Simulation summary

Formula & System & Method & Remark & Result \\
\hline
atomic O on the Si/Ti-terminated TiSi(210) surface & axes b < c < a, the most weakly bound atom of an adsorbed layer of 5.1 O atoms/nm² (5 per cell), with the others left on the surface, most stable site & rev-vdW-DF2 & - & height of the oxygen atom over the uppermost atoms of the pristine surface 0.80 angstrom; nearest O–Si separation 1.72 angstrom; nearest O–Ti separation 2.00 angstrom; nearest-neighbor O–O distance between this atom and the rest of the layer 2.39 angstrom; partial charge on O from Bader analysis -1.37 e \\
O* on Ru(10$\bar{1}$0) & adsorbate density 14.4 O nm⁻² (10/cell), lowest-energy position of the weakest-bound atom, remaining adsorbates on the surface & rev-vdW-DF2 & metastable, as a structure with a displaced host atom lies lower & height of the oxygen atom over the uppermost atoms of the pristine surface 0.50 angstrom; nearest O–Ru separation 1.84 angstrom; nearest-neighbor O–O distance between this atom and the rest of the layer 2.36 angstrom; partial charge on O from Bader analysis -0.77 e \\
subsurface interstitial O under the Si-terminated C49-TiSi2(021) surface & axes a < c < b, the most weakly bound atom of an adsorbed layer of 9.8 O atoms/nm² (8 per cell), with the others left on the surface, most stable site up to 2.37 Å deep & rev-vdW-DF2 & the real surface would probably be partly covered by its own adatoms; the layer reconstructs the surface, and other reconstructions may be lower; a whole plane shifted sideways, so it may depend on the slab's size; metastable, as a structure with another adatom moved lies over 1 eV lower & height of the oxygen atom over the uppermost atoms of the pristine surface -0.69 angstrom; nearest O–Si separation 1.71 angstrom; nearest O–Ti separation 2.10 angstrom; nearest-neighbor O–O distance between this atom and the rest of the layer 2.52 angstrom; partial charge on O from Bader analysis -1.62 e \\